First-principles data

compound  system  functional  remark  result
technetium–palladium neutral-atom pair in isolation  lowest-lying state found, measured from the free-atom dissociation limit  scalar-relativistic CCSD(T)  not checked against measurements  interatomic potential at 1.5 Å 16.68 eV; interatomic potential at 1.6 Å 10.18 eV
germanium–arsenic neutral-atom pair in isolation  lowest-lying state found, measured from the free-atom dissociation limit  scalar-relativistic ωB97M-V  not checked against measurements  interatomic potential at 2 Å -2.360 eV
niobium–xenon neutral-atom pair in isolation  lowest-lying state found, measured from the free-atom dissociation limit  scalar-relativistic Hartree-Fock  not checked against measurements  interatomic potential at 0.35 Å 8539.0 eV; interatomic potential at 0.4 Å 5875.7 eV; interatomic potential at 0.45 Å 4232.6 eV; interatomic potential at 0.5 Å 3154.5 eV; interatomic potential at 0.6 Å 1826.1 eV; interatomic potential at 0.7 Å 1069.0 eV
isolated Be⁰–Be⁰ atom pair  lowest-lying state found, measured from the free-atom dissociation limit  scalar-relativistic LDA  not checked against measurements  interatomic potential at 0.05 Å 3516.6 eV; interatomic potential at 0.07 Å 2280.4 eV; interatomic potential at 0.1 Å 1401.4 eV; interatomic potential at 0.125 Å 1017.2 eV; interatomic potential at 0.15 Å 774.2 eV; interatomic potential at 0.2 Å 488.0 eV
hydrogen–gold neutral-atom pair in isolation  lowest-lying state found, measured from the free-atom dissociation limit  scalar-relativistic ωB97M-V  not checked against measurements  interatomic potential at 0.3 Å 525.1 eV; interatomic potential at 0.35 Å 361.5 eV; interatomic potential at 0.4 Å 255.3 eV; interatomic potential at 0.45 Å 183.0 eV; interatomic potential at 0.5 Å 132.7 eV; interatomic potential at 0.6 Å 71.52 eV
chromium–thallium neutral-atom pair in isolation  lowest-lying state found, measured from the free-atom dissociation limit  scalar-relativistic PBE0  not checked against measurements; lacks spin-orbit coupling, which matters here  interatomic potential at 1 Å 181.2 eV; interatomic potential at 1.1 Å 120.2 eV; interatomic potential at 1.2 Å 81.47 eV; interatomic potential at 1.3 Å 54.98 eV; interatomic potential at 1.4 Å 37.24 eV; interatomic potential at 1.5 Å 25.12 eV
an isolated pair of neutral Y and Sn atoms  lowest electronic state found, relative to the separate atoms  scalar-relativistic r2SCAN  not checked against measurements  interatomic potential at 0.3 Å 11408.3 eV; interatomic potential at 0.35 Å 7835.5 eV; interatomic potential at 0.4 Å 5417.9 eV; interatomic potential at 0.45 Å 3844.9 eV; interatomic potential at 0.5 Å 2826.4 eV; interatomic potential at 0.6 Å 1635.1 eV
lutetium–platinum neutral-atom pair in isolation  lowest-lying state found, measured from the free-atom dissociation limit  scalar-relativistic PBE0  not checked against measurements  interatomic potential at 1 Å 276.0 eV
an isolated pair of neutral Sn and Ir atoms  lowest electronic state found, relative to the separate atoms  scalar-relativistic Hartree-Fock  not checked against measurements; lacks spin-orbit coupling, which matters here  interatomic potential at 1.1 Å 199.4 eV; interatomic potential at 1.2 Å 130.5 eV; interatomic potential at 1.3 Å 86.14 eV; interatomic potential at 1.4 Å 56.50 eV; interatomic potential at 1.5 Å 36.85 eV; interatomic potential at 1.6 Å 23.84 eV
vanadium–iron neutral-atom pair in isolation  lowest-lying state found, measured from the free-atom dissociation limit  scalar-relativistic LDA  not checked against measurements  interatomic potential at 0.2 Å 11029.6 eV; interatomic potential at 0.25 Å 6718.8 eV; interatomic potential at 0.3 Å 4292.9 eV; interatomic potential at 0.35 Å 2883.8 eV; interatomic potential at 0.4 Å 2031.2 eV; interatomic potential at 0.45 Å 1478.9 eV
an isolated pair of neutral C and Lu atoms  lowest electronic state found, relative to the separate atoms  scalar-relativistic MP2  not checked against measurements  interatomic potential at 0.6 Å 358.9 eV; interatomic potential at 0.7 Å 205.7 eV; interatomic potential at 0.8 Å 117.7 eV; interatomic potential at 0.9 Å 67.10 eV; interatomic potential at 1 Å 38.22 eV; interatomic potential at 1.1 Å 21.66 eV
bromine–tantalum neutral-atom pair in isolation  lowest-lying state found, measured from the free-atom dissociation limit  scalar-relativistic Hartree-Fock  not checked against measurements  interatomic potential at 0.8 Å 524.4 eV; interatomic potential at 0.9 Å 326.8 eV; interatomic potential at 1 Å 209.0 eV
an isolated pair of neutral Be and Ni atoms  lowest electronic state found, relative to the separate atoms  scalar-relativistic PBE0  not checked against measurements  interatomic potential at 0.1 Å 8024.9 eV; interatomic potential at 0.125 Å 5602.9 eV; interatomic potential at 0.15 Å 4091.3 eV; interatomic potential at 0.2 Å 2349.3 eV; interatomic potential at 0.25 Å 1440.3 eV; interatomic potential at 0.3 Å 932.9 eV
calcium–selenium neutral-atom pair in isolation  lowest-lying state found, measured from the free-atom dissociation limit  scalar-relativistic MP2  not checked against measurements; less sure, as one determinant describes the pair poorly  interatomic potential at 1.3 Å 35.53 eV
sulfur–niobium neutral-atom pair in isolation  lowest-lying state found, measured from the free-atom dissociation limit  scalar-relativistic Hartree-Fock  not checked against measurements  interatomic potential at 0.5 Å 1232.6 eV; interatomic potential at 0.6 Å 707.8 eV; interatomic potential at 0.7 Å 441.2 eV; interatomic potential at 0.8 Å 284.8 eV; interatomic potential at 0.9 Å 184.3 eV; interatomic potential at 1 Å 118.5 eV
aluminum–molybdenum neutral-atom pair in isolation  lowest-lying state found, measured from the free-atom dissociation limit  scalar-relativistic PBE0  not checked against measurements  interatomic potential at 1.8 Å 2.692 eV; interatomic potential at 2 Å 0.558 eV; interatomic potential at 2.2 Å -0.580 eV; interatomic potential at 2.4 Å -0.966 eV
isolated Li⁰–Li⁰ atom pair  lowest-lying state found, measured from the free-atom dissociation limit  scalar-relativistic PBE0  not checked against measurements  interatomic potential at 0.25 Å 202.9 eV; interatomic potential at 0.3 Å 147.4 eV; interatomic potential at 0.35 Å 109.5 eV; interatomic potential at 0.4 Å 82.46 eV; interatomic potential at 0.45 Å 62.70 eV; interatomic potential at 0.5 Å 48.12 eV
an isolated pair of neutral Na and Rh atoms  lowest electronic state found, relative to the separate atoms  scalar-relativistic ωB97M-V  not checked against measurements  interatomic potential at 0.2 Å 9177.6 eV; interatomic potential at 0.25 Å 5640.1 eV; interatomic potential at 0.3 Å 3678.2 eV; interatomic potential at 0.35 Å 2533.8 eV; interatomic potential at 0.4 Å 1820.6 eV; interatomic potential at 0.45 Å 1327.6 eV
krypton–hafnium neutral-atom pair in isolation  lowest-lying state found, measured from the free-atom dissociation limit  scalar-relativistic r2SCAN  not checked against measurements  interatomic potential at 0.8 Å 537.0 eV; interatomic potential at 0.9 Å 335.4 eV; interatomic potential at 1 Å 215.1 eV
germanium–cadmium neutral-atom pair in isolation  lowest-lying state found, measured from the free-atom dissociation limit  scalar-relativistic LDA  not checked against measurements  interatomic potential at 1.4 Å 26.63 eV; interatomic potential at 1.5 Å 16.78 eV; interatomic potential at 1.6 Å 10.39 eV; interatomic potential at 1.8 Å 3.452 eV; interatomic potential at 2 Å 0.456 eV; interatomic potential at 2.2 Å -0.765 eV
sodium–cadmium neutral-atom pair in isolation  lowest-lying state found, measured from the free-atom dissociation limit  scalar-relativistic r2SCAN  not checked against measurements  interatomic potential at 3 Å -0.151 eV
argon–nickel neutral-atom pair in isolation  lowest-lying state found, measured from the free-atom dissociation limit  scalar-relativistic PBE0  not checked against measurements  interatomic potential at 0.5 Å 966.8 eV; interatomic potential at 0.6 Å 527.7 eV; interatomic potential at 0.7 Å 287.7 eV; interatomic potential at 0.8 Å 165.2 eV; interatomic potential at 0.9 Å 100.1 eV; interatomic potential at 1 Å 63.11 eV
molybdenum–indium neutral-atom pair in isolation  lowest-lying state found, measured from the free-atom dissociation limit  scalar-relativistic PBE0  not checked against measurements  interatomic potential at 0.35 Å 8197.9 eV; interatomic potential at 0.4 Å 5620.1 eV; interatomic potential at 0.45 Å 4008.0 eV; interatomic potential at 0.5 Å 2963.5 eV; interatomic potential at 0.6 Å 1704.3 eV; interatomic potential at 0.7 Å 996.8 eV
technetium–lanthanum neutral-atom pair in isolation  lowest-lying state found, measured from the free-atom dissociation limit  scalar-relativistic Hartree-Fock  not checked against measurements  interatomic potential at 0.8 Å 662.7 eV; interatomic potential at 0.9 Å 422.1 eV; interatomic potential at 1 Å 269.1 eV; interatomic potential at 1.1 Å 169.7 eV; interatomic potential at 1.2 Å 106.5 eV; interatomic potential at 1.3 Å 66.86 eV
calcium–lead neutral-atom pair in isolation  lowest-lying state found, measured from the free-atom dissociation limit  scalar-relativistic r2SCAN  not checked against measurements  interatomic potential at 0.3 Å 9347.5 eV; interatomic potential at 0.35 Å 6292.7 eV; interatomic potential at 0.4 Å 4344.5 eV; interatomic potential at 0.45 Å 3081.2 eV; interatomic potential at 0.5 Å 2251.1 eV; interatomic potential at 0.6 Å 1281.8 eV
aluminum–gold neutral-atom pair in isolation  lowest-lying state found, measured from the free-atom dissociation limit  scalar-relativistic r2SCAN  not checked against measurements  interatomic potential at 1.2 Å 48.54 eV; interatomic potential at 1.3 Å 30.03 eV; interatomic potential at 1.4 Å 18.12 eV; interatomic potential at 1.5 Å 10.34 eV; interatomic potential at 1.6 Å 5.214 eV; interatomic potential at 1.8 Å -0.406 eV
krypton–rhodium neutral-atom pair in isolation  lowest-lying state found, measured from the free-atom dissociation limit  scalar-relativistic ωB97M-V  not checked against measurements  interatomic potential at 1.3 Å 48.45 eV; interatomic potential at 1.4 Å 31.40 eV; interatomic potential at 1.5 Å 20.35 eV; interatomic potential at 1.6 Å 13.12 eV; interatomic potential at 1.8 Å 4.988 eV; interatomic potential at 2 Å 1.512 eV
magnesium–zinc neutral-atom pair in isolation  lowest-lying state found, measured from the free-atom dissociation limit  scalar-relativistic ωB97M-V  not checked against measurements  interatomic potential at 3 Å 0.069 eV
xenon–iridium neutral-atom pair in isolation  lowest-lying state found, measured from the free-atom dissociation limit  scalar-relativistic LDA  not checked against measurements; lacks spin-orbit coupling, which matters here  interatomic potential at 2 Å 1.771 eV; interatomic potential at 2.2 Å -0.434 eV; interatomic potential at 2.4 Å -0.919 eV; interatomic potential at 2.6 Å -0.725 eV; interatomic potential at 2.8 Å -0.547 eV
boron–rubidium neutral-atom pair in isolation  lowest-lying state found, measured from the free-atom dissociation limit  scalar-relativistic r2SCAN  not checked against measurements  interatomic potential at 0.125 Å 8775.7 eV; interatomic potential at 0.15 Å 6332.9 eV; interatomic potential at 0.2 Å 3650.4 eV; interatomic potential at 0.25 Å 2345.4 eV; interatomic potential at 0.3 Å 1617.1 eV; interatomic potential at 0.35 Å 1137.5 eV
an isolated pair of neutral Mg and Sr atoms  lowest electronic state found, relative to the separate atoms  scalar-relativistic CCSD(T)  not checked against measurements; less sure, as one determinant describes the pair poorly  interatomic potential at 2 Å 6.028 eV
germanium–selenium neutral-atom pair in isolation  lowest-lying state found, measured from the free-atom dissociation limit  scalar-relativistic LDA  not checked against measurements  interatomic potential at 0.6 Å 966.5 eV; interatomic potential at 0.7 Å 549.1 eV; interatomic potential at 0.8 Å 309.7 eV; interatomic potential at 0.9 Å 182.8 eV; interatomic potential at 1 Å 112.0 eV; interatomic potential at 1.1 Å 69.76 eV